We ran r²SCAN on alpha-AlNaO2 (+1% uniaxial strain parallel to [1-100]) (remark: without LO-TO splitting) and found that its top optical phonon is 677 cm-1.

We ran GGA-PBEsol on AgCl6Cs2Sc (space group P4/mmm) (biaxial ε_∥ = +0.75%, (001) plane) and found that its volume is 28.6 Å³/atom.